| Formula | Space group | Case | Method | Remark | Surface energy [J/m2] |
|---|---|---|---|---|---|
| cubic PtCs2F6 | Fm-3m | (110) slab, 6.3 Å thick film | vdW-DF-C09 | doubtful: it includes the strain energy of another functional's geometry | 0.29 |
| orthorhombic CuTaGe | Pnma | (001) slab, 11.1 Å thick film | DFT-HSE06 | doubtful: it includes the strain energy of another functional's geometry | 2.11 |